hydrogenated amorphous silicon carbonitride (SiCN:H) with 21% H (modelled as Si46N32C26H28), one CO molecule, at one cell's bottleneck, in a ring of 11 Si, 7 C and 4 N atoms, centred 1.87 Å from the nearest atom of the undisturbed glass, closest contact O to H 2.07 Å by PBE0-D3(BJ) on r²SCAN+rVV10 geometries (remark: not checked against measurements; the glass is a bond-switching model; for the intact gas, which may also react with the glass; counted from a lower form of the glass) → migration barrier from the lowest-energy site to the highest saddle point on the most favorable path through the glass 0.83 eV